DFT results

[r2SCAN meta-GGA] 4H-SiC (P63mc), Cl on C's site next to interstitial O, 4H polytype, charge +3, C1 symmetry, local vibrational mode: the only one, an asymmetric C-O-Si stretch (remark: the structure may be metastable in r2SCAN): fractional contribution of the defect's oxygen atom to the kinetic energy of the mode = 0.55, fractional contribution to the mode kinetic energy from a C neighbour 1.43 Å away from the O of the defect = 0.37, fractional contribution to the mode kinetic energy from a Si neighbour 1.62 Å away from the O of the defect = 0.04, vibration angle of the defect's O atom with respect to the c-axis = 71 °